Calculated properties

crystal & symmetry & system & method & remark & result \\
\hline
c-boron nitride & - & substitutional Cr on the B site, net spin 2 μB at charge +1 and 3 μB at charge 0 & DD-r²SCAN & such values missed their lab check & vertical transition energy for radiative electron capture, initial charge state +1 2.91 eV; vertical optical ionization energy, electron to the conduction band, initial charge state 0 4.31 eV; vertical emission energy for radiative hole capture at charge state 0 2.37 eV; Franck-Condon photoionization energy for hole release from charge +1 3.77 eV \\
α-quartz silicon dioxide & - & substitutional Zr on the Si site paired with substitutional Zr on the Si site, net spin 1 μB at charge +1 and 0 μB at charge 0 & DD-r²SCAN & it has rearranged away from the named sites; the pair isn't bound at some charges; such values missed their lab check & vertical transition energy for radiative electron capture, initial charge state +1 5.63 eV; vertical optical ionization energy, electron to the conduction band, initial charge state 0 10.29 eV; vertical emission energy for radiative hole capture at charge state 0 0.29 eV; Franck-Condon photoionization energy for hole release from charge +1 4.95 eV \\
4H-carborundum & - & substitutional Mg on the Si site paired with a vacant Si site, on the hexagonal site of Si and the quasi-cubic site of Si, net spin 2 μB at charge -2 and 3 μB at charge -3 & DFT (r2SCAN) & the same atoms are lower as another defect; the spin is unsure; may be a broken-symmetry spin state; the pair isn't bound at some charges; such energies were too low in their lab check & vertical transition energy for radiative electron capture, initial charge state -2 0.61 eV; vertical optical ionization energy, electron to the conduction band, initial charge state -3 1.05 eV; vertical emission energy for radiative hole capture at charge state -3 1.56 eV; Franck-Condon photoionization energy for hole release from charge -2 1.99 eV \\
C & Fd-3m & O on C's site, net spin 0 μB at charge +2 and 1 μB at charge +1 & DFT (r2SCAN) & one charge would lose its carrier to a band; such energies were too low in their lab check & vertical transition energy for radiative electron capture, initial charge state +2 3.86 eV; Franck-Condon photoionization energy for hole release from charge +2 0.49 eV \\
hexagonal germanium oxide & - & substitutional B on the Ge site, net spin 1 μB at charge 0 and 0 μB at charge -1 & hybrid DFT (HSE06) & such energies were too low in their lab check & vertical transition energy for radiative electron capture, initial charge state 0 1.26 eV; vertical optical ionization energy, electron to the conduction band, initial charge state -1 4.59 eV; vertical emission energy for radiative hole capture at charge state -1 0.99 eV; Franck-Condon photoionization energy for hole release from charge 0 4.32 eV \\
monoclinic HfO2 & P21/c & Ti on Hf's site next to interstitial N, net spin 0 μB at charge +3 and 1 μB at charge +2, in a metastable form at charge +2 & DFT (r2SCAN) & it has rearranged away from the named sites; such energies were too low in their lab check & vertical transition energy for radiative electron capture, initial charge state +3 0.92 eV; vertical optical ionization energy, electron to the conduction band, initial charge state +2 2.79 eV \\
monoclinic gallia & - & substitutional Al on the Ga site paired with a vacant O site, on the Ga site with 6 O neighbours at a mean 2.00 Å and the O site with 3 Ga neighbours at a mean 1.87 Å, net spin 1 μB at charge +1 and 0 μB at charge 0, in a metastable form at charge +1 & hybrid DFT (HSE06) & one charge is never the lowest (negative U); the pair isn't bound at some charges; the host also self-traps holes; such energies were too low in their lab check & vertical emission energy for radiative hole capture at charge state 0 0.76 eV; Franck-Condon photoionization energy for hole release from charge +1 3.43 eV \\
2H-molybdenum(IV) sulfide & - & substitutional Ti on the Mo site, net spin 0 μB at charge 0 and 1 μB at charge -1 & hybrid DFT (HSE06) & such energies were too low in their lab check & vertical transition energy for radiative electron capture, initial charge state 0 1.20 eV; vertical optical ionization energy, electron to the conduction band, initial charge state -1 1.21 eV; vertical emission energy for radiative hole capture at charge state -1 0.12 eV; Franck-Condon photoionization energy for hole release from charge 0 0.14 eV \\
aluminium nitride & - & substitutional Co on the Al site, net spin 4 μB at charge 0 and 3 μB at charge -1 & HISS & such values missed their lab check & vertical transition energy for radiative electron capture, initial charge state 0 3.64 eV; vertical optical ionization energy, electron to the conduction band, initial charge state -1 5.10 eV; vertical emission energy for radiative hole capture at charge state -1 1.52 eV; Franck-Condon photoionization energy for hole release from charge 0 2.98 eV \\
hexagonal La2O3 & P-3m1 & vanadium (V, which isn't a vacancy) on La's site, net spin 1 μB at charge +1 and 2 μB at charge 0 & DD-r²SCAN & such values missed their lab check & vertical transition energy for radiative electron capture, initial charge state +1 1.29 eV; vertical optical ionization energy, electron to the conduction band, initial charge state 0 4.22 eV \\